Calculated properties

Crystal, Symmetry, System, Method, Remark, Result
AlB3N3As, No. 6, "S(N) defect (site 3 of 3), 1 in 12", r²SCAN, -, DOS near EF (about ±0.4 eV) 0.168 states/eV per atom
RuPt14Pd, No. 123, "neutral v(Pt) defect (site 2 of 5), 32-atom cell", r2SCAN+SOC, -, DOS near EF (about ±0.4 eV) 1.351 states/eV per atom
LaAuBi2, No. 129, "Ag(Au) defect, 1 in 8", BEEF-vdW, -, DOS near EF (about ±0.4 eV) 0.408 states/eV per atom
Sc4RhNi2, No. 166, -, r2SCAN+rVV10, -, DOS near EF (about ±0.4 eV) 0.579 states/eV per atom
titanium(IV) telluride, No. 186, "neutral v(Te) defect (site 2 of 2), 24-atom cell", r2SCAN+D3(BJ), -, DOS near EF (about ±0.4 eV) 0.603 states/eV per atom
Nb3Ni, No. 223, "Pt(Ni) defect, 1 in 8", r2SCAN+rVV10, -, DOS near EF (about ±0.4 eV) 1.070 states/eV per atom
SnSi5C2Ge4, No. 156, -, r²SCAN, -, DOS near EF (about ±0.4 eV) 0.071 states/eV per atom
RuCoNiCu2Al5, No. 38, -, r²SCAN, -, DOS near EF (about ±0.4 eV) 0.287 states/eV per atom; spin polarisation near the Fermi level 2.95 %; polycrystalline shear modulus in the Voigt-Reuss-Hill approximation 90.19 GPa; Hill-averaged Young's modulus 229.1 GPa; maximum site-projected spin moment 0.814 μ_B; excess enthalpy over a mechanical mixture of Amm2 RuNi2Cu2Al5 and Amm2 RuCo2Cu2Al5 -3.745 meV per atom
2Ha-tantalum(IV) selenide, -, "Hf(Ta) defect, 1 in 8", r2SCAN+D3(BJ), "doubtful: the cells may differ in a second way, such as a distortion that only some of them made, so their differences needn't come from the stated change", DOS near EF (about ±0.4 eV) 0.507 states/eV per atom
Ca10PbSb5, No. 12, close pair, HSE, "doubtful: the average over energy may be far from the value at the Fermi level itself, and can even change the other way", DOS near EF (about ±0.4 eV) 0.183 states/eV per atom
Zr2InGa2, No. 127, -, v2-sregTM, -, DOS near EF (about ±0.4 eV) 0.476 states/eV per atom
Ta2Mo2SSe6I, No. 8, far pair, r2SCAN+D3(BJ), "doubtful: the average over energy may be far from the value at the Fermi level itself, and can even change the other way", DOS near EF (about ±0.4 eV) 0.347 states/eV per atom